First-principles data

IrCeSb [Pnma] was studied in r²SCAN, where its number of electrons in occupied 5s states per Sb atom equals 1.5, its normalized first moment of the occupied Sb 5s projected density of states about E<sub>F</sub> equals -10.12 eV, its number of electrons in occupied 5p states per Sb atom equals 3.3 and its normalized first moment of the occupied Sb 5p projected density of states about E<sub>F</sub> equals -3.63 eV.